Calculated properties

Crystal  System  Functional  Remark  Reaction energy (from the separated reactants to the adsorbed products) [eV]  Reaction energy (from the separated reactants to the separated products) [eV]  Desorption energy of the gaseous product [eV]
aminated monoclinic HfO2(001) with 3.8 × 10¹⁴ cm⁻² bridging NH2 and 3.8 × 10¹⁴ cm⁻² bridging OH  reaction N-H* + HfCl4 → N-HfCl3* + HCl, 1.06 nm² cell  rev-vdW-DF2//r2SCAN+rVV10  not checked against measurements; the slab has a lower form  -0.99  -0.65  0.34